Computed values

We ran HSE06 hybrid DFT on MnNF (Pmn21) (at 8 GPa) and found that its computed bandgap is 1.27 eV.
We ran r2SCAN meta-GGA on ZnGa<sub>2</sub>S<sub>2</sub>TeSe (P1) (+0.8% uniaxial strain along [001]) and found that its computed bandgap is 2.00 eV.
We ran MS2 on Sc2TiO (P63/mmc) (on the lattice of Sc2ZrO) and found that its computed bandgap is 0.00 eV.
We ran HSE12s on TaCoNiGa (P4/nmm) and found that its computed bandgap is 0.00 eV.